{"formula": "protonolysis reaction SiH2INH2(g) + NH3(g) → SiH2(NH2)2(g) + HI(g)", "xc": "PBE0-D3(BJ)//ωB97X-D3(BJ)", "reaction enthalpy at 298 K [kJ/mol]": 33.6}
{"formula": "zinc-blende InP", "sg": "F-43m", "case": "In on P's site, net spin 0 μB at charge +4 and 1 μB at charge +3", "xc": "HSE06", "remark": "one charge is never the lowest (negative U)", "transition level above valence band (+4/+3) [eV]": 0.34, "transition level below conduction band (+4/+3) [eV]": 1.01}
{"formula": "pristine NiSi(010) in the Pnma setting with b as the smallest lattice parameter", "case": "N atom (bonded to 2 C and Ta, and to Ni of the surface) of intact adsorbed Ta(NtBu)(NEt2)3, coverage 0.44 per nm²", "xc": "r2SCAN on r2SCAN+rVV10 geometries", "remark": "the thin slab distorts; the surface is metastable, as it has a lower form", "Bader charge of N (ground state) [e]": -1.20, "Bader charge of N (with the core hole, counting its charge) [e]": -1.16, "adsorbate's gain of Bader electrons with the core hole (which overstates the charge transfer)": 0.52}
{"formula": "beta-gallium oxide", "sg": "C2/m", "case": "N dopant on an O site next to a Sn dopant on a Ga site, charge +1, spin 1/2, on the Ga site with 6 O at a mean 2.00 Å and the O site with 3 Ga at a mean 1.87 Å, about Cs symmetry, nucleus: Ga with 3 O at 1.82 to 1.85 Å and 1 N at 1.89 Å, 1.89 Å from the atom with the most spin, mean of 2 alike", "xc": "r2SCAN on HSE06 geometries", "quadrupole coupling eQVzz/h of ⁶⁹Ga [MHz]": 15.4, "net spin on the atom (in its Voronoi cell) [electrons]": -0.004}
{"formula": "diamond cubic silicon", "case": "substitutional S next to substitutional Se, charge 0, C3v symmetry", "xc": "r2SCAN", "mean distance from S to 3 Si neighbours (for the defect's S, 64-site cell, one k-point) [Å]": 2.298, "net spin moment [μB]": 0}
{"formula": "low quartz (silica)", "case": "P dopant on a Si site next to a P dopant on a Si site, net spin 0 μB at charge +2 and 1 μB at charge +1", "xc": "DD-r2SCAN", "remark": "one charge is never the lowest (negative U); the pair isn't bound at some charges; from an extrapolated curve; such values missed their lab check", "relaxation energy (charge +1, from the geometry of charge +2) [eV]": 4.31}
{"formula": "reaction Mo(Cp)* + H* → Mo* + CpH* on Mo/N-terminated β-Mo2N(001)", "xc": "optB88-vdW//rev-vdW-DF2", "remark": "the same calculation in rev-vdW-DF2 missed its lab check; a lower minimum lies just before the saddle; only an estimate, as no saddle converged", "activation barrier from the separately adsorbed reactants [eV]": 1.68}
{"formula": "reaction Rh(MeCp)(chd)(g) + 53/2 N2O(g) → Rh(s) + 12 CO2(g) + 5 H2(g) + 53/2 N2(g) + 5/2 H2O(g)", "case": "chd: 1,3-cyclohexadiene", "xc": "rev-vdW-DF2", "remark": "this method missed its lab check, putting depositions too far uphill", "electronic reaction energy [eV]": -60.88, "reaction free energy with each gas at 1 bar (200 °C) [eV]": -75.63, "reaction free energy with each gas at 1 bar (300 °C) [eV]": -78.28, "reaction free energy with each gas at 1 bar (400 °C) [eV]": -80.99}
{"formula": "osmium", "sg": "P63/mmc", "case": "diffusion of interstitial N, at the highest saddle for diffusion in three dimensions, N next to 3 Os", "xc": "r2SCAN", "vibrational energy ħω of N in the fixed host (lower of two modes across the path) [meV]": 98, "vibrational energy ħω of N in the fixed host (higher of two modes across the path) [meV]": 100}
{"formula": "cubic diamond (carbon)", "case": "substitutional Mo, charge 0, spin 1, about Td symmetry", "xc": "DD-PBE0 on HSE06 geometries", "net spin on all the C atoms [electrons]": 0.55, "net spin on all the Mo atoms [electrons]": 1.45}
{"formula": "wurtzite AlN", "sg": "P63mc", "case": "Ca on Al's site next to interstitial H, charge 0, Cs symmetry, atom: the defect's H, with 1 N as neighbours", "xc": "r2SCAN", "on-site force constant (stiffest axis, with all other atoms held) [eV/Å²]": 39.6, "on-site force constant (middle axis, with all other atoms held) [eV/Å²]": 3.82, "on-site force constant (softest axis, with all other atoms held) [eV/Å²]": 3.40, "harmonic zero-point energy with H less that with D [meV]": 93}
{"formula": "fluorinated (10-10)-oriented wurtzite ZnO, fluorine areal density 11.9×10¹⁴ cm⁻²", "case": "ligand transfer F* + B(NMe2)3 → NMe2* + BF(NMe2)2, which hands NMe2 to a top Zn atom (originally bonded to 4 F and 1 O), 1.34 nm² cell", "xc": "r2SCAN+rVV10", "remark": "its electronic state is in doubt; the surface is metastable, as it has a lower form", "zero-point correction to the adsorption energy before reaction [eV]": -0.02}
{"formula": "GaN(11-20) slab, otherwise clean", "case": "reaction NH3(g) + Cl* → NH2* + HCl(g) (exchange with a surface group; the molecule's H atom bonds to the surface group's Cl atom, and the rest of the molecule stays on the surface) at a surface Ga atom, a neighbouring N bears H, 1.14 nm² cell", "xc": "r2SCAN+rVV10", "remark": "not checked against measurements; no saddle was found; the barrier may be largely the molecule's release from another site", "activation barrier (from the adsorbed state) [eV]": 2.94}
{"formula": "Nb(N(CH3)2)5 + CH3 → Nb(CH3NCH2)(N(CH3)2)4 + CH4 in the gas phase", "xc": "transition-state theory with Eckart tunneling on PBE0-D3(BJ)//ωB97X-D3(BJ)", "remark": "not checked against measurements", "log10 of the rate constant in cm³ molecule⁻¹ s⁻¹ (100 °C, high-pressure limit)": -14.8, "log10 of the rate constant in cm³ molecule⁻¹ s⁻¹ (200 °C, high-pressure limit)": -14.5, "log10 of the rate constant in cm³ molecule⁻¹ s⁻¹ (300 °C, high-pressure limit)": -14.2, "log10 of the rate constant in cm³ molecule⁻¹ s⁻¹ (400 °C, high-pressure limit)": -14.0}
{"formula": "SiC", "sg": "P63mc", "case": "interstitial O at the C core of the basal 90° Shockley partial, 4H polytype, Burgers vector 1/3⟨1-100⟩, line along ⟨11-20⟩, glide plane (0001), core structure: glide set, with the double-period reconstruction, one defect per 12.3 Å of line", "xc": "r2SCAN", "remark": "not checked against measurements", "transition level above the bulk valence band (+1/-1, at the core) [eV]": 2.24, "transition level above the bulk valence band (-1/-2, at the core) [eV]": 2.30, "transition level above the bulk valence band (0/-2, in the bulk) [eV]": 2.03}
{"formula": "second transition state in the aqueous cleavage of the Si-O bond of Si(CH3)F2-OSiH3 (a low-k organosilicate cluster model) by H3PO4", "case": "3 further explicit waters, etchant at 1 mol/L, associative path; at this point: H transfer", "xc": "B3LYP-D4/C-PCM", "Si-O distance (bond to the leaving group) [Å]": 1.856, "magnitude of the imaginary frequency [cm-1]": 442}
{"formula": "gas-phase ligand exchange W((CH3)3CN)2(N(CH3)2)2 + SiH2Cl2 → W((CH3)3CN)2(N(CH3)2)Cl + SiH2ClN(CH3)2", "xc": "ωB97M-V//ωB97X-D3(BJ)", "Eckart tunneling factor at the highest transition state (100 °C)": 1, "Eckart tunneling factor at the highest transition state (200 °C)": 1, "Eckart tunneling factor at the highest transition state (300 °C)": 1, "Eckart tunneling factor at the highest transition state (400 °C)": 1}
{"formula": "a bilayer of ZrSSe (Se-Zr-S from the bottom) on GaSe sliding from AbbA BaC to AbbA CbA stacking", "case": "sites lettered from the bottom, anions in capitals, strained to a common lattice", "xc": "r2SCAN+rVV10", "remark": "not checked against measurements", "interlayer binding energy (in AbbA CbA stacking) [meV/Å²]": 16.40, "sliding barrier (out of AbbA CbA stacking) [meV per unit cell]": 21.03, "sliding barrier per area (out of AbbA CbA stacking) [meV/Å²]": 1.734, "sliding barrier (out of AbbA BaC stacking) [meV per unit cell]": 8.21}
{"formula": "dissociation of adsorbed SiI4 into adsorbed SiI3 and I on the Si/Ti-terminated Ti5Si3(0001) surface", "xc": "RPBE//rev-vdW-DF2", "remark": "not checked against measurements; the program warned about an electronic state", "reaction energy (each species adsorbed separately) [eV]": -3.02}
{"formula": "HfO2", "sg": "Pca21", "case": "Ta on Hf's site next to Zr on Hf's site, charge 0, spin 1/2, about C1 symmetry, nucleus: Hf with 7 O at 2.04 to 2.26 Å, 3.38 Å from the atom with the most spin", "xc": "r2SCAN on HSE06 geometries", "remark": "hardly checked against measurements for such a metal; the electron may be partly the host's own; the isotropic part lacks core polarization", "isotropic ¹⁷⁷Hf hyperfine coupling a [MHz]": 11.3, "axial ¹⁷⁷Hf hyperfine coupling b (A∥ = a + 2b) [MHz]": -0.34}
{"formula": "near-interfacial H_i defect in a heterostructure of HfO2/SiO2 on Si0.75Ge0.25(001) epitaxially strained to Si", "case": "3.7 Å into the Si0.75Ge0.25 from interface 1, the upper (001) face of Si0.75Ge0.25 against SiO2, bonded to 2 Si at charge +1, bonded to 1 Si at charge -1", "xc": "r2SCAN", "remark": "one site in one model; the same calculation in HSE06 missed its lab check", "effective correlation energy U (charge 0) [eV]": 0.17}
{"formula": "titanium disilicide", "sg": "Cmcm", "case": "Ca diffusing by the vacancy mechanism, on Si's site, paired with a vacancy of Si, axes a < c < b", "xc": "PBEsol on r2SCAN geometries", "remark": "not checked against measurements", "solute-vacancy binding energy (positive if they attract) [eV]": 1.43}
{"formula": "layered hexagonal (held flat) AlN with Ga on 16.7% of the cation sites and La on 16.7% of the cation sites", "case": "stress-free, one quasi-random Al32Ga8La8N48 cell", "xc": "LDA", "remark": "the same calculation in HSE06 missed its lab check", "computed band gap (counting any defect levels) [eV]": 1.73}
{"formula": "zirconium carbide", "sg": "Fm-3m", "case": "interstitial Mg atom", "xc": "r2SCAN", "remark": "not checked against measurements", "solution energy (against bulk Mg) [eV]": 6.72}
{"formula": "amorphous oxide with a metal composition of In:Ga:Zn = 3:1:2", "case": "In atom (bonded to 5 O; 3.25 Å from the defect) at an O vacancy holding two H (charge +2; as one H on metal and a hydroxyl; the missing O was bonded to 1 In and 2 Zn; nearest metals Zn at 1.9 Å, Zn at 2.0 Å, In at 2.1 Å, In at 3.3 Å and Ga at 3.4 Å)", "xc": "r2SCAN", "remark": "such values missed their lab check, which had only other elements; a learned potential made the glass", "quadrupole coupling C_Q of ¹¹⁵In [MHz]": -181, "field-gradient asymmetry η": 0.45}
{"formula": "unsupported 6-cation-layer slab model of the (100) surface of cubic fluorite CeO2 (Fm-3m)", "case": "with 1 × (O replaced by 2 Cl) on each face per 29 Å² cell", "xc": "one-shot HSE06 on r2SCAN+rVV10 orbitals and geometries", "remark": "not checked against measurements; one-shot gaps come out too wide in this compound; the k-mesh can miss a band edge", "electron affinity (mean of both faces) [eV]": 5.08, "computed band gap (counting any surface states) [eV]": 3.62}
{"formula": "CH3C(O)2CHC(CH3)O adsorbed on Pt(111)", "xc": "rev-vdW-DF2", "net Bader charge on the adsorbate [e]": -0.75, "work function change on adsorption (one adsorbate per 1.29 nm²) [eV]": -0.85, "highest harmonic wavenumber of the adsorbate [cm-1]": 3064}
{"formula": "zinc-blende gallium arsenide", "case": "Ni dopant on a Ga site, in its lowest form at each charge", "xc": "HSE06", "transition level above the valence band top at a hydrostatic volume change of -1.5% (0/-1) [eV]": 0.120, "transition level above the valence band top at a hydrostatic volume change of +1.5% (0/-1) [eV]": 0.101, "transition level above the valence band top at -2% biaxial strain in the (001) plane in the most favourable orientation (0/-1) [eV]": 0.023, "transition level above the valence band top at -1% strain under uniaxial stress along [110] in the most favourable orientation (0/-1) [eV]": 0.048, "transition level above the valence band top at +1% strain under uniaxial stress along [110] in the most favourable orientation (0/-1) [eV]": 0.046}
{"formula": "amorphous gallium-zinc oxide (2:1 Ga:Zn)", "case": "O atom (bonded to 3 Ga; 3.20 Å from the defect) at interstitial H (charge +1; as a hydroxyl; nearest metals Ga at 2.3 Å, Ga at 2.5 Å, Ga at 2.5 Å, Ga at 2.7 Å and Zn at 2.8 Å)", "xc": "HSE06 on r2SCAN geometries", "remark": "such values missed their lab check; a learned potential made the glass; includes a lasting rearrangement of the glass", "quadrupole coupling C_Q of ¹⁷O [MHz]": 6.64}
{"formula": "aqueous-phase hydrolysis of the In-As linkage by water in the In(OH)2(H2O)-AsH2 cluster representing InAs", "case": "no further explicit waters, etchant at 1 mol/L, hydrolysis", "xc": "ωB97M-V/SMD//B3LYP-D4", "remark": "this method missed its lab check; the metal has fewer neighbors than in many solids, so may react far more easily than its film; the metal may hold too few waters; ωB97M-V's barriers on metals are below measured ones", "Gibbs energy barrier at 25 °C (largest rise from the reactants or any minimum reached first) [kJ/mol]": 116.8, "log10 of the Eyring rate per bond in s⁻¹ (25 °C, in pure water)": -7.7}
{"formula": "gas-phase formation of ScBr2I and SiH2BrI from ScBr3 and SiH2I2 via ligand exchange", "xc": "CCSD(T)//ωB97X-D3(BJ)", "remark": "not checked against measurements", "reaction enthalpy at 298 K [kJ/mol]": 2.6}
{"formula": "amorphous indium-gallium oxide (3:1 In:Ga)", "case": "O atom (bonded to 1 In and 2 Ga; 2.93 Å from the defect) at interstitial H (charge +1; as a hydroxyl; nearest metals Ga at 2.5 Å, In at 2.5 Å, Ga at 2.7 Å, In at 2.7 Å and Ga at 3.0 Å)", "xc": "r2SCAN", "remark": "not checked against measurements; a learned potential made the glass; includes a lasting rearrangement of the glass; without the cell's charged background, about 0.2 eV higher per unit of positive charge; with the core hole its sign may differ", "initial-state O 1s binding-energy shift (relative to its element's mean in the defect-free film) [eV]": 0.16, "initial-state O 1s binding-energy shift (relative to the same atom without the defect) [eV]": 0.42}